[hybrid DFT (HSE06)] Mg-Ir-Rh compound Mg6Ir2Rh [P-3m1], (10-10) slab, 7.8 Å thin film: calculated bandgap energy = 0.00 eV
[DFT (r2SCAN)] W-Mo compound W5Mo7 [P2/m], neutral interstitial carbon (C_i), calculated in a cell of 24 atoms: largest atomic shift in the host crystal = 0.360 Å
[SevenNet-l3i5 (machine-learned potential)] titanium cobalt arsenide (TiCoAs) [Pnma]: E_form = -0.82 eV per atom
[hybrid DFT (HSE06)] lanthanum platinum germanide (LaPt2Ge) [Cmcm]: calculated bandgap energy = 0.00 eV